Computed values

RhSi (rhodium silicide) [P213], free-standing wire, 0.44 nm across and running along [110],, 8 atoms/cell, cell formula Rh4Si4, 300 K, I ∥ wire axis by PBEsol on rescaled r²SCAN geometries (remark: not checked against measurements; partly reconstructed from the ideal cut; run without spin, though it may be magnetic) -> ratio to the bulk's conductivity (at the same constant relaxation time) 10.4